First-principles data

triclinic Cs2Zn5(HPO4)6·4H2O (space group No. 2) by r2SCAN+rVV10 => electron DOS effective mass 0.51 m_0, effective DOS Nc (T = 300 K) 9.1e+18 cm^-3, energy distance from the lowest conduction band to the next 1.92 eV, hole eff. mass 26 m_0, hole density-of-states effective mass 16 m_0, 300 K effective density of valence-band states NV 1.6e+21 cm^-3
trigonal CsGaHfCl6 (space group No. 163) by r2SCAN+rVV10 => electron DOS effective mass 21 m_0, effective DOS Nc (T = 300 K) 2.4e+21 cm^-3, energy distance from the lowest conduction band to the next 0.00 eV, hole eff. mass 14 m_0, hole density-of-states effective mass 17 m_0, 300 K effective density of valence-band states NV 1.8e+21 cm^-3
hexagonal Na3Ba3Bi2As (space group No. 189) by r2SCAN+rVV10 => electron DOS effective mass 0.17 m_0, effective DOS Nc (T = 300 K) 1.8e+18 cm^-3, energy distance from the lowest conduction band to the next 0.26 eV, hole eff. mass 0.31 m_0, hole density-of-states effective mass 0.46 m_0, 300 K effective density of valence-band states NV 7.9e+18 cm^-3
Ca2SnSe4 (space group Pnma) by r2SCAN+rVV10 => electron DOS effective mass 2.0 m_0, effective DOS Nc (T = 300 K) 7e+19 cm^-3, energy distance from the lowest conduction band to the next 0.00 eV, hole eff. mass 1.1 m_0, hole density-of-states effective mass 1.4 m_0, 300 K effective density of valence-band states NV 4.3e+19 cm^-3